cadmium diarsenide (I4122)
functional: PBEsol on HSE06 bands+SOC
mean mobility of electrons over crystal directions at 300 K: 597.6 cm²/Vs
electron mobility perpendicular to the c axis at 300 K: 482.7 cm²/Vs
c-axis electron mobility μn (300 K): 827.4 cm²/Vs
μh (300 K, directional average): 102.5 cm²/Vs
μh (⊥ c, 300 K): 76.33 cm²/Vs
hole mobility μh along [001] at 300 K: 154.9 cm²/Vs
expt.: electron mobility = 100 cm²/(V s) (tetragonal, single crystal, 5e+14 carriers per cm³, along a, 297 K, Hall mobility, n-type, approximate), electron mobility = 400 cm²/(V s) (tetragonal, along c, 300 K), hole mobility = 100 cm²/(V s) (300 K)

B4P3Sb (Amm2), +1.5% uniaxial strain along [100]
functional: PBEsol on HSE06 bands+SOC
remark: doubtful
mean mobility of electrons over crystal directions at 300 K: 1199 cm²/Vs
μe along the stress axis at 300 K: 1905 cm²/Vs
average μe perpendicular to the stress direction at T = 300 K: 846.8 cm²/Vs
μh (300 K, directional average): 2209 cm²/Vs
hole mobility parallel to the applied stress at 300 K: 3954 cm²/Vs
average μh normal to the stress axis at 300 K: 1337 cm²/Vs

1T-HfS2 (P-3m1), +2.4% shear strain between [1-100] and [11-20]
functional: PBEsol on HSE06 bands+SOC
mean mobility of electrons over crystal directions at 300 K: 32.65 cm²/Vs
μh (300 K, directional average): 22.01 cm²/Vs

B4N3P (Cm), -1.5% biaxial strain in the (001) plane
functional: PBEsol on HSE06 bands+SOC
mean mobility of electrons over crystal directions at 300 K: 499.1 cm²/Vs
mean electron mobility in the plane of strain at 300 K: 453.2 cm²/Vs
cross-plane electron mobility (normal to the strained plane, 300 K): 590.8 cm²/Vs
μh (300 K, directional average): 412.7 cm²/Vs
average hole drift mobility in the plane of strain at 300 K: 495.2 cm²/Vs
hole mobility μh normal to the plane of strain at 300 K: 247.6 cm²/Vs